DFT results

We ran HSE06 on the (110) surface of Pb2SeTe (space group Pmn21) (12.6 Å film) and found that its surface energy is 0.3 J/m².